crystal & symmetry & method & remark & E$_f$ [eV atom⁻¹] \\
\hline
LuSc$_2$N & R$\bar{3}$m, rhombohedral & r2SCAN & - & -0.99 \\
LiCaCoH6 & F-43m & r2SCAN & - & -0.50 \\
ScY2AlN4 & P2/m & r2SCAN & - & -1.74 \\
Mo2SSe3 & P-3m1 & rVV10 & - & -0.46 \\
Na$_3$Au$_2$I & P4/mmm, tetragonal & rSCAN & doubtful: it includes the strain energy of another functional's geometry & -0.58 \\
CsInRuH$_6$ & P312, trigonal & PBEsol & - & -0.18 \\
BaIrRhO$_6$ & P312, trigonal & HSE06 & - & -1.17 \\
TaNbWMo & P4mm, tetragonal & SevenNet-0 (machine-learned potential) & - & -0.22 \\
Ge2Bi2STe4 & R3m & LDA & - & -0.13 \\
Mg2Cd3S4Se & Imm2 & PET-MAD-S 1.6 (machine-learned potential) & - & -1.14 \\
SrMgO$_2$ & P4/nmm, tetragonal & PBEsol & - & -2.72 \\
V10InGa & C2/m & SG4 & - & -0.04 \\
Nb2AuC & R3m & HSE06 & - & -0.48 \\
HfGaSe & P4/nmm & PBEsol & - & -0.91 \\
Cu3WAs2 & P-4m2 & r2SCAN+rVV10 & - & 0.11 \\
In$_3$Ga$_5$Sb$_8$ & P3m1, trigonal & r2SCAN & - & -0.20 \\